Calculated properties

| Crystal | Space group | Theory | Result |
|---|---|---|---|
| LiYb4AuO8 | Cmmm | r2SCAN meta-GGA | magnitude of the Au quadrupole coupling constant 397 MHz; highest NQR transition frequency for Au 198 MHz |
| Y4Mg3Ir | P4/mmm | r2SCAN meta-GGA | V$_{zz}$ at the Ir nucleus -7.46 ×10²¹ V/m²; Ir quadrupolar asymmetry parameter η$_{Q}$ 0.00; magnitude of the Ir quadrupole coupling constant 147 MHz; highest NQR transition frequency for Ir 73.6 MHz |
| LaY4Ag | P4/mmm | r2SCAN meta-GGA | elastic tensor component C$_{66}$ 23.6 GPa |
| P-3m1 CaMg2As2(10-11) on I4/mmm Bi2O2Te(103) | - | r2SCAN+rVV10 with HSE06 band edges | conduction band offset of CaMg$_{2}$As$_{2}$ with respect to Bi$_{2}$O$_{2}$Te 1.92 eV |